Computed values

compound, symmetry, system, method, E_vac − E_VBM [eV]
SnZrS₄, P2₁, "(100) surface plane, film thickness 12.5 Å", DFT-r2SCAN, 6.77
RuYO₄, P2₁/c, "(001) surface plane, film thickness 7.2 Å", HISS+SOC, 5.98
KCs₄H₅, R3̄m, "(112̄0) surface plane, film thickness 4.3 Å", DFT-HSE06, 3.79
Mo₂FeKO₈, P3̄m1, "(101̄0) surface plane, film thickness 14.8 Å", DFT-PBEsol, 5.44
AlInCu₂S₄, I4̄2m, "(100) surface plane, film thickness 10.8 Å", DFT-PBEsol, 4.82
ZrHfS₄, C2/c, "2D sheet, N = 2 layers", r2SCAN+D3(BJ)+SOC, 6.65
MnTl₂Cl₂Br₄, I4/mmm, "(101) surface plane, film thickness 5.7 Å", DFT-HSE06, 7.33
Sn₂GeSi, P2₁/m, "(010) surface plane, 4.3 Å slab, dangling bonds saturated with H", DFT-HSE06, 5.33